Simulation summary

Task: estimate the transition-state theory on ωB97M-V//r²SCAN+rVV10 result for H2 adsorbed on a-WO3 surface (4.1 OH nm⁻²) representing the native oxide of tungsten (lateral cell area 1.46 nm², under 10 Pa of gas) (remark: not checked against measurements; one patch of a glass that a learned potential made).
Answer: log10 θeq of the intact molecule at 250 °C, neglecting reactions -8.0

Q: What does rev-vdW-DF2 on r²SCAN+rVV10 geometries give for single Al atom on S-deficient freestanding monolayer 1T-PtS2, with a closest pair of S atoms removed from the top and bottom surfaces (remark: the same calculation in r2SCAN+rVV10 missed its lab check; the empty opening is metastable)?
A: The transition-state energy relative to the isolated atom, for passage through the sheet is -3.47 eV and the energy difference between the penetration transition state and an adatom on the pristine sheet, positive if the transition state is higher is -1.74 eV.

Q: What does r2SCAN meta-GGA give for a vacancy of Hf next to interstitial H in monoclinic HfO2 [P21/c] (charge -1, at a 3-fold site of O, C1 symmetry, local vibrational mode: the highest of 3, mainly a stretch of O-H) (remark: the structure may be metastable in r2SCAN; the structure changed as it relaxed)?
A: The Δω_harm (H→D at the defect) is -985.7 cm⁻¹, the ν(H)/ν(D) (harmonic, H → D at the defect) is 1.373 and the harmonic wavenumber shift Δν for ¹⁸O-for-¹⁶O substitution at one oxygen atom 0.97 Å from the defect's hydrogen is -11.9 cm⁻¹.

Q: What does LC-ωPBE-D3(BJ)/SMD//B3LYP-D4 give for Si–O bond cleavage in the silicon oxynitride cluster model Si(NH2)3-OSiH3 by HF2⁻ in aqueous solution (3 additional explicit water molecules, 1 M etchant, associative mechanism) (remark: this method missed its lab check; the change with temperature is unreliable; probably overstates the barrier, as another protonated group would leave first)?
A: The common logarithm of the transition-state theory (TST) rate per bond per second in 1 molar etchant at 80 °C is -0.3.